Q: What does r2SCAN molecular dynamics give for the recoil ejection of O from the surface of amorphous Al$_{2}$O$_{3}$ with no surface termination (PKA: O with 3 O–Al bonds to the surface, depth from topmost atom: 0.71 Å, E$_{PKA}$ = 12.44 eV, direction: outward normal, cell: 1.11 nm², temperature: 0 K, one trajectory) (remark: a learned potential made the glass)?
A: The attractive force drawing O back to the surface after 4.48 fs is 4.69 eV/Å, the attractive force drawing O back to the surface after 9.44 fs is 6.27 eV/Å, the attractive force drawing O back to the surface after 14.34 fs is 5.62 eV/Å, the attractive force drawing O back to the surface after 21.62 fs is 3.18 eV/Å, the attractive force drawing O back to the surface after 30.29 fs is 1.38 eV/Å and the attractive force drawing O back to the surface after 40.03 fs is 0.95 eV/Å.

Task: estimate the r2SCAN molecular dynamics result for the recoil ejection of O from the surface of (111)-oriented aluminum with 4.8 × 10¹⁴ oxygen atoms/cm² added to its bare surface (PKA: O with 3 O–Al bonds to the surface, depth from topmost atom: 0.01 Å, E$_{PKA}$ = 9.763 eV, direction: outward normal, cell: 0.83 nm², temperature: 0 K, one trajectory).
Answer: attractive force drawing O back to the surface after 5.07 fs 3.97 eV/Å, attractive force drawing O back to the surface after 10.79 fs 5.18 eV/Å, attractive force drawing O back to the surface after 16.62 fs 3.68 eV/Å, attractive force drawing O back to the surface after 25.4 fs 1.71 eV/Å, attractive force drawing O back to the surface after 36 fs 1.06 eV/Å and attractive force drawing O back to the surface after 46.19 fs 0.74 eV/Å